amorphous InGaZnO4 (cooled at 3 K/ps), O atom (neighbours Ga at 1.80 Å (which has 4 O), Zn at 1.91 Å (4 O), In at 2.21 Å (5 O); 3.5 Å from the defect) at an O vacancy holding one H (charge -1; as H on metal; the missing O was bonded to 2 In and 1 Ga; nearest metals Ga at 1.5 Å, In at 1.8 Å, In at 2.3 Å, Zn at 3.1 Å and Zn at 3.2 Å) by r2SCAN ΔSCF (remark: not checked against measurements; a learned potential made the glass; it may ionize in a larger cell; metals trap two of the electrons, and in HSE06 such forms are almost never as stable as charge +1; without the cell's charged background, about 0.2 eV higher per unit of positive charge) => core-level O 1s binding-energy shift (relative to its element's mean in the defect-free film) -0.32 eV